formula	symmetry	system	functional	remark	result
TaSi2	P6_222, #180	Ge at the Si position	LAK + defect scattering theory	not checked against measurements	residual resistivity in the dilute limit (averaged over directions) 0.882 μΩ cm per at.%
two-atom system of uncharged Cr and Ag in free space	-	lowest-energy state found, with respect to the isolated atoms	scalar-relativistic CCSD(T)	not checked against measurements	interaction energy (0.7 Å apart) 564.7 eV; interaction energy (0.8 Å apart) 329.7 eV; interaction energy (0.9 Å apart) 201.7 eV; interaction energy (1 Å apart) 127.4 eV; interaction energy (1.1 Å apart) 82.23 eV; interaction energy (1.2 Å apart) 54.03 eV
Ru growth on the Ru(0001) surface by thermal ALD with sequential pulses of Ru(MeCp)2 and then NH3	-	doses: 10 Pa for 2 s then 100 Pa for 10 s, with 5 s purges	a mean-field microkinetic model on r2SCAN+rVV10//rev-vdW-DF2 (worse than guessing on published processes)	this model missed its lab check; the model has no sink for the precursor's carbon, so any that stays limits growth; no growth of Ru, with solid C favoured; that may be false, as this functional puts deposition too far uphill; the cycles swing, perhaps falsely, and their mean is taken	net Ru growth per cycle (400 °C) 0.020 atoms/nm²
gas-phase reaction In(Me-amd) + H2O → In(OH) + HMe-amd	-	Me-amd: N,N'-dimethylacetamidinato	PBE0-D3(BJ)	not checked against measurements	reaction enthalpy at 298 K 18.5 kJ/mol; reaction entropy at 298 K and 1 bar 14 J/(mol K)
3C-SiC	-	Cu at the C position	r2SCAN with HSE06 band edges	less sure for a partly filled d or f shell; an unsure finite-size correction; this method missed its lab check	transition level above valence band (+3/+2) 1.02 eV; transition level below conduction band (+3/+2) 1.20 eV
substitutional F at the O site in a-InGaZnO with In:Ga:Zn = 3:1:2	-	charge +1, as a fluoride ion, with F bonded to In at 2.20 Å, In at 2.31 Å, In at 2.41 Å, In at 2.42 Å	r²SCAN	a learned potential made the glass	highest harmonic wavenumber of the defect's atoms, with the host held 364 cm-1; Bader charge of that F -0.80 e
first transition state in the aqueous cleavage of the Si-O bond of C6H18O3Si3 (SMILES C[Si]1(C)O[Si](C)(C)[O:2][Si:1](C)(C)O1, between its mapped atoms) by OH⁻	-	3 further explicit waters, etchant at 1 mol/L, associative path; at this point: Si-O forms	ωB97M-V/SMD//B3LYP-D4	-	Si-O Wiberg bond order (bond to the leaving group) 0.71; intrinsic atomic orbital charge on the central Si 1.67 e; intrinsic atomic orbital charge on the leaving O -0.99 e; Si-O Wiberg bond order (forming bond) 0.18
BAs	F-43m, #216	undissociated 60° dislocation, Burgers vector 1/2⟨110⟩, line along ⟨110⟩, glide plane (111), core structure: glide set, with a 5/7 ring and a single period, dipole array with cores 17 Å apart	HSE06 on r2SCAN geometries	not checked against measurements; the cell has little or no gap, so it may not be converged	line energy (core and elastic parts, mean of the As and B cores) 1.812 eV/Å
amorphous HfO2 film surface with an areal OH density of 6.7/nm²	-	reaction O-H* + Hf(NMe2)4 → O-Hf(NMe2)3* + HNMe2 (Hf(NMe2)4 = tetrakis(dimethylamido)hafnium) at a full inhibitor layer of butylamine (bound by BuNH2 + OH* → C4H10N* + H2O; 4.2 per nm²), less one molecule per cell,, 1.19 nm² of surface per supercell	optB88-vdW//r2SCAN+rVV10	not checked against measurements; from a constrained structure, not a true saddle; one patch of a glass that a learned potential made; the top may be a constrained point on the way into the layer	transition-state energy (relative to the separated reactants) -0.62 eV; shift of the transition-state energy by the inhibitor (inhibited less uninhibited surface, each at its best site) 1.39 eV
(Er, F) co-doped anatase TiO2 (1 Er_Ti + 1 F_O in 8 f.u.)	-	lowest arrangement found, stress-free, space group Cmm2, the ideal anatase cell's axes a ≤ b	r2SCAN+rVV10	not checked against measurements	lattice constant a 3.777 Å; lattice constant b 3.824 Å; lattice constant c 9.966 Å; volume per formula unit 35.98 Å³
alpha-quartz SiO2	P3_221, #154	Ga at the Si position, charge 0, spin 1/2, about C1 symmetry, nucleus: Si with 4 O at 1.60 to 1.63 Å, 3.53 Å from the atom with the most spin	HSE	HSE06, which gave the structure, may spread the hole too far; the isotropic part lacks core polarization	principal ²⁹Si hyperfine value (smallest in size) 1.89 MHz; principal ²⁹Si hyperfine value (middle in size) 3.07 MHz; principal ²⁹Si hyperfine value (largest in size) 3.21 MHz
the transition state of the gas-phase reaction MoH2Cp2 + SiF(OSiH3)3 → MoHCp2F + SiH(OSiH3)3	-	singlet path; second reactant: a molecular model of a fluoride; surface modeled: silica	ωB97X-D3(BJ)	-	Mo-H distance (breaking bond) 2.33 Å; Mo-H Mayer bond order (breaking bond) 0.23; Si-F distance (breaking bond) 1.79 Å; Si-F Mayer bond order (breaking bond) 0.65; Mo-F distance (forming bond) 2.51 Å; Mo-F Mayer bond order (forming bond) 0.20
t-phase Hf0.5Zr0.5O2 (P42/nmc) with 6.25% Ba (cation-site basis) and 3.12% compensating O vacancies (O-site basis)	-	on a (001) polar-phase template at +2% epitaxial strain, in its own energetically favored orientation, one Hf15Zr15Ba2O62 quasirandom configuration	r2SCAN+rVV10	the tetragonal cell is distorted, and is tetragonal only on average	volume per cation site 35.15 Å³; mean in-plane stress (positive if tensile) 5.6 GPa
the aqueous equilibrium [Au(NH3)(H2O)3]³⁺ ⇌ [Au(NH3)(OH)(H2O)2]²⁺ + H⁺	-	-	LC-ωPBE-D3(BJ)/SMD//B3LYP-D4 with no outer waters and a literature proton hydration energy	the same calculation in ωB97M-V/SMD missed its lab check; the method's mean absolute error on like measurements is 4.1 log units	pKa at 25 °C -14.0
amorphous In-Ga-Zn-O (In:Ga:Zn = 2:3:1)	-	In atom (bonded to 5 O and 1 H; to 5 O without the defect; 1.99 Å from the defect) at interstitial H (charge -1; as H on metal; nearest metals Ga at 1.8 Å, In at 2.0 Å, Ga at 2.8 Å, Ga at 3.0 Å and Ga at 3.2 Å)	LAK on r2SCAN geometries	such values missed their lab check, which had only other elements; a learned potential made the glass; usually not the lowest form at this charge	quadrupole coupling C_Q of ¹¹⁵In 236 MHz
reaction Cu(acac)* → Cu* + acac* on Al-terminated θ-CuAl2(001)	-	acac: acetylacetonate	optB88-vdW//rev-vdW-DF2	the same calculation in rev-vdW-DF2 missed its lab check; the surface itself rearranges; the saddle has no imaginary mode on a rigid slab	activation barrier from the adsorbed reactant 0.32 eV